Simulation summary

According to MACE-MPA-0 (machine-learned potential), BaSr2RuSb2O6 (space group P3m1) (remark: doubtful: the cell and its end members may not have kept one structure) has an energy relative to the composition-weighted average of Ba3RuSb2O6 and Sr3RuSb2O6 in their P-3m1 forms of 4.592 meV atom⁻¹.